DFT results

Q: What does r2SCAN give for a Ga atom (bonded to 4 O; 3.76 Å from the defect) at an O vacancy (charge +2; the missing O was bonded to 2 In and 1 Ga; nearest metals Ga at 2.0 Å, In at 2.4 Å, Zn at 2.8 Å, Ga at 2.8 Å and In at 2.8 Å) in InGaZnO₄ in a low-density amorphous state at 4.75 g/cm³ (remark: not checked against measurements; a learned potential made the glass; includes a lasting rearrangement of the glass; without the cell's charged background, about 0.2 eV higher per unit of positive charge; with the core hole its sign may differ)?
A: The ΔEB(Ga 1s, initial state) with respect to the pristine-film Ga average is 0.37 eV and the Ga 1s binding energy shift in the initial-state approximation, relative to the same atom without the defect is 0.23 eV.